r²SCAN run on TaMo5 (space group P-3m1), (10-10) surface, 11.6 Å film finished: work function = 4.0 eV
PBEsol run on KHg4Bi3 (space group P4/mmm) finished: density of states within about 0.4 eV of the Fermi level = 0.391 states/eV per atom
HSE06 run on (1 0 1)-oriented Ga4CuPt surface (space group P4/mmm), 10.1 Å film finished: work function = 4.2 eV
LDA run on SnTi2O6 (space group P-31m) finished: electron effective mass = 0.76 m_e
HSE06 run on SrGaBi (space group Pnma), (010) surface, 9.7 Å film finished: calculated smallest direct gap = 0.283 eV
HSEsol run on Sc2Au3Ag (space group P4mm), (110) surface, 12.4 Å film finished: calculated band gap = 0.0 eV
SOGGA run on rhombohedral lithium niobate (space group R3c), Ir replacing Nb (Ir_Nb), 1 in 8 finished: calculated widest gap near the Fermi level = 1.395 eV, calculated gap between filled and empty levels = 0.000 eV [experiment: undoped LiNbO3 (R3c): band gap = 4.19 eV (ultraviolet reflectivity)]
mBEEF run on (10-10)-oriented RuTa2N3 surface (space group P-62m), 17.7 Å film (remark: doubtful: it includes the strain energy of another functional's geometry) finished: surface energy = 2.8 J/m2
HSE06 run on CuAuK4As2 (space group C2/m), neutral interstitial Cu (Cu_i), 32-atom cell finished: calculated widest gap near the Fermi level = 1.422 eV, calculated gap between filled and empty levels = 0.000 eV
r²SCAN run on (0 1 0)-oriented WTaN2 surface (space group Cmc21), 8.7 Å film finished: work function = 4.6 eV
HSE06 run on hexagonal GaYO3 (space group P63cm) finished: formation energy = -2.9 eV/atom
r2SCAN+D3(BJ) run on ordered In0.125Ga0.875Te0.375Se0.625 (space group P3m1), Al replacing Ga (Al_Ga) (site 3 of 7), 1 in 21 finished: calculated widest gap near the Fermi level = 0.741 eV, calculated gap between filled and empty levels = 0.741 eV
rev-vdW-DF2 run on B2 RuTi, Ag replacing Ti (Ag_Ti), 1 in 16 finished: density of states within about 0.4 eV of the Fermi level = 0.358 states/eV per atom
PBEsol run on Mn2FeMoO6 (space group R3), P substituting for O (site 1 of 2), 1 in 24 (remark: doubtful) finished: density of states within about 0.4 eV of the Fermi level = 0.570 states/eV per atom, spin polarisation near the Fermi level = -36.81 %, net spin moment of the cell = 37.94 μB, largest spin moment on one atom = 3.515 μB
SOGGA11 run on GaAlBaO4 (space group P63) finished: calculated band gap = 4.5 eV
MACE-MPA-0 (machine-learned potential) run on hexagonal La2O3 (space group P-3m1) finished: shear modulus (Hill average) = 33.45 GPa, Young's modulus (Hill average) = 90.83 GPa, elastic constant C11 = 182.7 GPa, elastic constant C12 = 110.9 GPa, elastic constant C13 = 71.60 GPa, elastic constant C33 = 122.9 GPa